DFT results

Crystal  System  Functional  Remark  Result
antipolar Hf0.5Zr0.5O2 (orthorhombic, Pbca, No. 61) with site occupancies of 6.25% Ta (cation) and 3.12% N (anion)  stress-free, one quasi-random Hf15Zr15Ta2O62N2 cell  LDA  not checked against measurements  smallest of the three pseudocubic lattice parameters 4.961 Å; intermediate pseudocubic lattice constant 5.014 Å; long-axis lattice parameter of the pseudocubic cell 5.185 Å
Si(100)-(2×1):H with one H per dimer atom  reaction SnCl4 → SnCl3* + Cl*, 1.18 nm² cell, gas at 10 Pa  transition-state theory on rev-vdW-DF2//r2SCAN+rVV10  this method missed its lab check on sticking probabilities; with estimated vibrations  common logarithm of the forward reaction rate coefficient (per second, from the adsorbed state) at 250 °C -2.4
amorphous Al2O3 between Mo(110) electrodes with 6.2 more O per nm²  added Nb atom (bonded to 5 O at 2.02 to 2.15 Å and 1 Mo at 3.13 Å; 2.1 Å into the amorphous Al2O3 from the electrode's outer plane) at Nb on Al's site (2.1 Å into the amorphous Al2O3 from the electrode's outer plane) in a stack  PBEsol ΔSCF on r2SCAN geometries  atoms' shifts narrowly missed their lab check; one small model of the interface; the stack has a lower, rebuilt form; a final state screened by an electron from the metal, up to 1 eV under the poorly screened one; the oxide's binding energies are probably too high  ΔBE (Nb 3d, Fermi-referenced solid minus vacuum-referenced NbF5 gas) -12.43 eV
short-circuited W(110)/Pca2_1-Hf0.5Zr0.5O2(001)/W(110) heterostructure  8 cation planes thick, ordered alloy, bcc W strained to fit the film, abrupt single-domain model, polarization counted from cubic fluorite, with 1 O added for each outermost cation at its top interface  PBEsol on r2SCAN+rVV10 geometries  not checked against measurements  difference in average electron barrier height of the two interfaces (polarization up minus down) -0.49 eV; Eup − E_down per unit area -0.05 J/m^2
the reaction AlBrI* → AlI* + Br* on Al/Sc-terminated Al3Sc(111)  -  harmonic transition-state theory on RPBE//rev-vdW-DF2  -  log10 k_fwd (s⁻¹) at 200 °C 11.2; log10 k_fwd (s⁻¹) at 300 °C 11.5; log10 k_fwd (s⁻¹) at 400 °C 11.6; log10 kb (s⁻¹ per site, unit coverages) at 300 °C 10.1
the aqueous cleavage of the Si-N bond of Si(NH2)3-NHSi(CH3)3 (a cluster model of SiCN) by F⁻  3 further explicit waters, etchant at 1 mol/L, associative path  ωB97M-V/SMD//B3LYP-D4  this method missed its lab check; ωB97M-V's Si-N barriers are far below those from measured etch rates  Gibbs energy of activation at 25 °C taken as the largest increase from the reactants or any preceding minimum 80.6 kJ/mol; log10 of the Eyring rate constant per bond (s⁻¹) at 25 °C and 1 M etchant -1.3; decimal logarithm of the second-order Eyring rate coefficient per bond in dm³ mol⁻¹ s⁻¹ at 25 °C and infinite dilution -1.3
amorphous form of In2O3  O atom (bonded to 3 In; 3.51 Å from the defect) at interstitial H (charge -1; as H on metal; nearest metals In at 1.8 Å, In at 2.2 Å, In at 2.8 Å, In at 3.4 Å and In at 3.5 Å)  r2SCAN  not checked against measurements; a learned potential made the glass; usually not the lowest form at this charge; without the cell's charged background, about 0.2 eV higher per unit of positive charge; with the core hole its sign may differ  initial-state ΔBE(O 1s) vs. the O mean in the defect-free film -0.19 eV; initial-state ΔBE(O 1s) vs. the same atom without the defect -0.08 eV
gas-phase ion-pair formation e⁻ + IrCp(NCMe) → IrCp⁻ + MeCN⁺ + e⁻  NCMe: acetonitrile  PBE0-D3(BJ)//ωB97X-D3(BJ)  not checked against measurements  thermochemical threshold at 0 K 12.58 eV
substrate-free 1L 2H-MoSe2 with one In adatom  -  HSE06  -  q at EF = E_VBM + Eg/2 1 e; highest accessible stable charge state q 1 e; most negative stable charge state 0.00 e
densified amorphous SiO2  reaction Si-O + HF → Si-F + H-O of one molecule with one Si-O bond, at one 1.62 Å bond picked as typical, with the attacked Si bonded to 4 O, and the leaving O to 2 Si at an angle of 139° to the bond, at the transition state  r2SCAN+rVV10  the glass is a bond-switching model; the attacked bond doesn't fully break  Bader charge on the attacked Si atom 3.27 e; Bader charge on the leaving O atom -1.56 e; Bader charge q of the F from the incoming molecule -0.82 e; Bader charge on the transferred H atom 0.68 e
W on In's site with added H near the interface of amorphous Al2O3 on amorphous In3GaZn2O8  2.5 Å into the amorphous In3GaZn2O8 from interface 1  HISS  one site in one model; shallow levels aren't counted; includes a wider rearrangement of the stack; its depth differs with its charge  stable charge q between the valence and conduction band edges of a-In3GaZn2O8 4 e
tetragonal ZrO2 (P42/nmc) whose O sites are 3.12% vacant, uncompensated  stress-free, Zr32O62 cell  r2SCAN+rVV10  not checked against measurements  orientationally averaged ε∞ 5.58